{"compound": "amorphous indium-zinc oxide (1:5 In:Zn)", "system": "Zn atom (bonded to 4 O; 3.95 Å from the defect) at an O vacancy holding one H (charge +1; as H on metal; the missing O was bonded to 1 In and 3 Zn; nearest metals In at 2.0 Å, Zn at 2.1 Å, Zn at 2.3 Å, Zn at 3.1 Å and Zn at 3.2 Å)", "method": "r2SCAN", "remark": "not checked against measurements; a learned potential made the glass; without the cell's charged background, about 0.2 eV higher per unit of positive charge; with the core hole its sign may differ", "ΔEB(Zn 1s, initial state) with respect to the pristine-film Zn average [eV]": -0.10, "initial-state zinc 1s core-electron binding energy minus that of the same atom without the defect [eV]": 0.01}
{"compound": "amorphous indium-zinc oxide (1:3 In:Zn)", "system": "Zn atom (bonded to 4 O; 3.39 Å from the defect) at an O vacancy (charge 0; the missing O was bonded to 4 Zn; nearest metals Zn at 1.2 Å, Zn at 1.5 Å, Zn at 2.6 Å, Zn at 3.0 Å and Zn at 3.0 Å)", "method": "r2SCAN", "remark": "not checked against measurements; a learned potential made the glass; it may ionize in a larger cell; includes a lasting rearrangement of the glass; with the core hole its sign may differ", "ΔEB(Zn 1s, initial state) with respect to the pristine-film Zn average [eV]": 0.17, "initial-state zinc 1s core-electron binding energy minus that of the same atom without the defect [eV]": 0.48}
{"compound": "amorphous In-Ga-Zn oxide (In:Ga:Zn = 5:1:6)", "system": "Zn atom (neighbours O at 1.90, 1.97, 1.99 and 2.09 Å; nearest metal Ga at 2.93 Å; 3.14 Å from the defect) at interstitial H (charge +1; as a hydroxyl; nearest metals Zn at 2.4 Å, Ga at 2.6 Å, Zn at 2.6 Å, Zn at 2.7 Å and In at 2.8 Å)", "method": "r2SCAN", "remark": "not checked against measurements; a learned potential made the glass; without the cell's charged background, about 0.2 eV higher per unit of positive charge; with the core hole its sign may differ", "ΔEB(Zn 1s, initial state) with respect to the pristine-film Zn average [eV]": 0.46, "initial-state zinc 1s core-electron binding energy minus that of the same atom without the defect [eV]": 0.43}
{"compound": "amorphous indium-zinc oxide (1:2 In:Zn)", "system": "Zn atom (bonded to 5 O; to 4 O without the defect; 3.44 Å from the defect) at interstitial H (charge -1; as a hydroxyl; nearest metals Zn at 2.4 Å, In at 2.5 Å, Zn at 2.6 Å, In at 2.7 Å and Zn at 2.7 Å)", "method": "r2SCAN", "remark": "not checked against measurements; a learned potential made the glass; it may ionize in a larger cell; metals trap two of the electrons, and in HSE06 such forms are almost never as stable as charge +1; without the cell's charged background, about 0.2 eV higher per unit of positive charge; with the core hole its sign may differ", "ΔEB(Zn 1s, initial state) with respect to the pristine-film Zn average [eV]": -0.58, "initial-state zinc 1s core-electron binding energy minus that of the same atom without the defect [eV]": -0.40}
{"compound": "a-InGaZnO (In:Ga:Zn = 1:3:6)", "system": "Zn atom (bonded to 4 O; 2.85 Å from the defect) at interstitial H (charge +1; as a hydroxyl; nearest metals Zn at 2.4 Å, Zn at 2.4 Å, Zn at 2.6 Å, Ga at 2.8 Å and Zn at 2.8 Å)", "method": "r2SCAN", "remark": "not checked against measurements; a learned potential made the glass; includes a lasting rearrangement of the glass; without the cell's charged background, about 0.2 eV higher per unit of positive charge; with the core hole its sign may differ", "ΔEB(Zn 1s, initial state) with respect to the pristine-film Zn average [eV]": 0.05, "initial-state zinc 1s core-electron binding energy minus that of the same atom without the defect [eV]": 0.35}
{"compound": "amorphous In-Ga-Zn oxide (In:Ga:Zn = 1:1:4)", "system": "Zn atom (bonded to 4 O; 2.04 Å from the defect) at an O vacancy (charge +2; the missing O was bonded to 4 Zn; nearest metals Zn at 1.9 Å, Zn at 2.0 Å, Zn at 2.2 Å, Zn at 2.5 Å and Zn at 3.4 Å)", "method": "r2SCAN", "remark": "not checked against measurements; a learned potential made the glass; includes a lasting rearrangement of the glass; without the cell's charged background, about 0.2 eV higher per unit of positive charge; with the core hole its sign may differ", "ΔEB(Zn 1s, initial state) with respect to the pristine-film Zn average [eV]": 0.67, "initial-state zinc 1s core-electron binding energy minus that of the same atom without the defect [eV]": 0.57}
{"compound": "amorphous Ga-Zn oxide (Ga:Zn = 1:2)", "system": "Zn atom (with a share of the trapped electrons; neighbours O at 1.96, 1.99 and 2.07 Å; nearest metal Ga at 2.55 Å; 1.65 Å from the defect) at an O vacancy (charge 0; the missing O was bonded to 1 Ga and 3 Zn; nearest metals Ga at 1.4 Å, Zn at 1.6 Å, Zn at 2.2 Å, Zn at 2.3 Å and Zn at 3.2 Å)", "method": "r2SCAN", "remark": "not checked against measurements; a learned potential made the glass; with the core hole its sign may differ", "ΔEB(Zn 1s, initial state) with respect to the pristine-film Zn average [eV]": 0.14, "initial-state zinc 1s core-electron binding energy minus that of the same atom without the defect [eV]": 0.57}
{"compound": "amorphous gallium-zinc oxide (1:1 Ga:Zn)", "system": "Zn atom (bonded to 4 O; 2.59 Å from the defect) at an O vacancy holding two H (charge +2; as one H on metal and a hydroxyl; the missing O was bonded to 2 Ga and 1 Zn; nearest metals Ga at 1.8 Å, Zn at 2.2 Å, Ga at 2.9 Å, Zn at 3.1 Å and Ga at 3.2 Å)", "method": "r2SCAN", "remark": "not checked against measurements; a learned potential made the glass; without the cell's charged background, about 0.2 eV higher per unit of positive charge; with the core hole its sign may differ", "ΔEB(Zn 1s, initial state) with respect to the pristine-film Zn average [eV]": 0.03, "initial-state zinc 1s core-electron binding energy minus that of the same atom without the defect [eV]": 0.31}
{"compound": "amorphous gallium-zinc oxide (1:5 Ga:Zn)", "system": "Zn atom (bonded to 4 O; 3.83 Å from the defect) at an O vacancy (charge 0; the missing O was bonded to 1 Ga and 3 Zn; nearest metals Ga at 1.4 Å, Zn at 1.7 Å, Zn at 2.0 Å, Zn at 2.3 Å and Zn at 3.4 Å)", "method": "r2SCAN", "remark": "not checked against measurements; a learned potential made the glass; with the core hole its sign may differ", "ΔEB(Zn 1s, initial state) with respect to the pristine-film Zn average [eV]": 0.14, "initial-state zinc 1s core-electron binding energy minus that of the same atom without the defect [eV]": -0.04}
{"compound": "a-InGaZnO (In:Ga:Zn = 2:1:3)", "system": "Zn atom (bonded to 4 O; 3.55 Å from the defect) at an O vacancy (charge +2; the missing O was bonded to 2 Ga and 2 Zn; nearest metals Ga at 1.9 Å, Zn at 2.4 Å, Ga at 2.4 Å, Zn at 2.5 Å and Zn at 3.6 Å)", "method": "r2SCAN", "remark": "not checked against measurements; a learned potential made the glass; includes a lasting rearrangement of the glass; without the cell's charged background, about 0.2 eV higher per unit of positive charge; with the core hole its sign may differ", "ΔEB(Zn 1s, initial state) with respect to the pristine-film Zn average [eV]": -0.41, "initial-state zinc 1s core-electron binding energy minus that of the same atom without the defect [eV]": -0.04}
{"compound": "amorphous indium-zinc oxide (2:1 In:Zn)", "system": "Zn atom (bonded to 4 O; to 5 O without the defect; 3.04 Å from the defect) at an O vacancy with one H 3.7 Å away (charge -1; as H on metal; the missing O was bonded to 1 In and 2 Zn; the metals nearest to the vacant site are Zn at 1.7 Å, In at 1.8 Å, Zn at 1.8 Å, Zn at 3.0 Å and In at 3.4 Å)", "method": "r2SCAN", "remark": "not checked against measurements; a learned potential made the glass; it may ionize in a larger cell; metals trap two of the electrons, and in HSE06 such forms are almost never as stable as charge +1; without the cell's charged background, about 0.2 eV higher per unit of positive charge; with the core hole its sign may differ", "ΔEB(Zn 1s, initial state) with respect to the pristine-film Zn average [eV]": 0.15, "initial-state zinc 1s core-electron binding energy minus that of the same atom without the defect [eV]": 0.64}